Calculated properties

MACE-MPA-0 (machine-learned potential) predicts that Al4PtNiIr4Mn2Zr4 (I-42m) has a formation enthalpy of -0.71 eV atom⁻¹. DFT (PBEsol) gives CdTiO3 (Pmc21) a formation enthalpy of -2.34 eV atom⁻¹. Experimentally, CdTiO3 (phase not stated) has a formation enthalpy of -1231.8 kJ/mol (298 K). PET-OMat-S (machine-learned potential) predicts that Al2FeNb6 (P-62m) has a formation enthalpy of -0.17 eV atom⁻¹. SCAN+rVV10 gives In6PAs5 (R3) (remark: doubtful: it includes the strain energy of another functional's geometry) a formation enthalpy of -0.29 eV atom⁻¹. DFT-LDA gives Zr8Y (P6/mmm) (remark: doubtful: it includes the strain energy of another functional's geometry) a formation enthalpy of 0.04 eV atom⁻¹. DFT (PBEsol) gives GaIn3BAs5 (R3m) a formation enthalpy of 0.02 eV atom⁻¹. DFT (PBEsol) predicts that Ni4Pt2PdFe (P-4m2) has a formation enthalpy of -0.09 eV atom⁻¹. DFT-LDA predicts that NiCuRb2Cl6 (P-3m1) (remark: doubtful) has a formation enthalpy of -1.40 eV atom⁻¹. r²SCAN+D3(BJ)-ATM predicts that AlInSrS4 (P4/nbm) has a formation enthalpy of -1.56 eV atom⁻¹. LAK predicts that HfGeO4 (Cm) has a formation enthalpy of -2.79 eV atom⁻¹. DFT (PBEsol) predicts that ZnMg4Te5 (R3m) has a formation enthalpy of -0.72 eV atom⁻¹. MACE-MPA-0 (machine-learned potential) predicts that PtFeTa3 (Cmme) has a formation enthalpy of -0.25 eV atom⁻¹. DFT (PBEsol) gives Ti6Ga2Se (Fm-3m) a formation enthalpy of -0.34 eV atom⁻¹. r2SCAN meta-GGA gives VBaAs2O8 (C2/m) a formation enthalpy of -2.13 eV atom⁻¹. PET-OMat-S (machine-learned potential) predicts that Hf3Zr3FeSb2 (P-62m) has a formation enthalpy of -0.51 eV atom⁻¹. PET-OMat-S (machine-learned potential) gives B5Al2Sb7 (I-4m2) a formation enthalpy of 0.34 eV atom⁻¹.